Formula & Symmetry & System & Theory & V/N [Å^3/atom] \\
\hline
SnHgAg₂Te₂S₂ & P1 & without spin polarization & r²SCAN+rVV10 & 28 \\
Tl$_{2}$Cu$_{2}$SnTe$_{4}$ & Fmm2, orthorhombic & - & HSE06 hybrid DFT & 29 \\